First-principles data

CsCuGeSe₃ (P4cc, tetragonal), temperature: 100
functional: Boltzmann equation in r2SCAN
r2SCAN BTE mode-averaged phonon linewidth normalized by frequency at 100 K: 1.47 %
off-diagonal share of the lattice thermal conductivity at 100 K from r2SCAN Boltzmann transport: 15.96 %